At the r²SCAN+rVV10 level, YBiTe (I4/mmm) shows an Y 4d PDOS per atom integrated over occupied states of 1.9, a Bi 6s PDOS per atom integrated over occupied states of 1.8, an occupied Bi 6s band center relative to the Fermi level of -10.93 eV, a Bi 6p PDOS per atom integrated over occupied states of 3.4, an occupied Bi 6p band center relative to the Fermi level of -2.76 eV and a Te 5s PDOS per atom integrated over occupied states of 1.7.
At the r²SCAN level, ThCd$_2$Sn (P4/mmm) shows an unscreened Drude plasma energy of 5.17 eV, a lowest principal unscreened plasma frequency of 4.98 eV, a lowest plasmon energy of 12.83 eV, a plasmonic figure of merit −ε′/ε″ at 633 nm of 0.66, a solar absorptance at zero transmittance of 34 % and a daylight transmission at 10 nm thickness of 29 %.
At the HSE level, Mg$_2$V$_2$O$_7$ (C2/c) shows a calculated direct gap E$_g$^dir of 4.85 eV and a calculated energy gap including spin-orbit interaction of 4.73 eV.
At the r²SCAN+rVV10 level, Rb$_3$Y$_3$SnS$_8$ (R$\bar{3}$m) shows a Rb 4p PDOS per atom integrated over occupied states of 6.0, an occupied Rb 4p band center relative to the valence band maximum of -10.04 eV, an Y 4d PDOS per atom integrated over occupied states of 1.7, a Sn 5s PDOS per atom integrated over occupied states of 1.2, an occupied Sn 5s band center relative to the valence band maximum of -7.19 eV and a Sn 5p PDOS per atom integrated over occupied states of 1.9.
According to r²SCAN+rVV10, C$_{11}$H$_{11}$N$_3$O$_7$ (P$\bar{1}$) has a mean net atomic charge of C from Bader analysis of 0.80 e, a mean net atomic charge of H from Bader analysis of 0.34 e, a mean net atomic charge of O from Bader analysis of -1.24 e and a mean net atomic charge of N from Bader analysis of -1.29 e.
At the r²SCAN level, EuSn$_3$ (Pm$\bar{3}$m) shows a logarithmic derivative of the magnetic moment with respect to volume of 0.03 and an inverse volume compressibility of 51.2 GPa.
According to r²SCAN, La$_{12}$Ru$_2$Pt$_5$ (C2/m) has a zz component of the Ru electric-field-gradient tensor in its principal axis system of -8.17 ×10²¹ V/m², an asymmetry parameter η of the Ru EFG tensor of 0.70, a magnitude of the Ru quadrupole coupling constant of 90.9 MHz and a highest nuclear quadrupole resonance frequency of ruthenium of 25.3 MHz.
At the r²SCAN+U+rVV10 level, CaMn$_5$Cl$_{12}$ (C2/m) shows a band gap pressure coefficient of -66.6 meV/GPa, a calculated band-gap deformation potential dE_g/d ln V of 1.33 eV, a logarithmic derivative of the magnetic moment with respect to volume of 0.01 and an inverse volume compressibility of 19.9 GPa.
At the r²SCAN level, SrPtAs (I4$_1$md) shows an absorption cross section per unit volume of a small sphere in water from 400 to 700 nm of 21 μm²/μm³ and an absorption cross section per unit volume of a small sphere in water from 700 to 1350 nm of 10 μm²/μm³.
At the r²SCAN+rVV10 level, FrFeS$_2$ (C2/c) shows a magnitude of the S quadrupole coupling constant of 7.85 MHz and a highest nuclear quadrupole resonance frequency of sulfur of 3.94 MHz.
At the r²SCAN+U+rVV10 level, In$_2$CrF$_6$ (C2/m) shows a mean In Bader volume of 20.7 Å³, a mean Cr Bader volume of 7.4 Å³ and a mean F Bader volume of 13.4 Å³.
According to r²SCAN, La2CuZn4Ga3 (P-4m2) has an avg. Im ε$_{inter}$ for λ from 800 to 2500 nm of 33.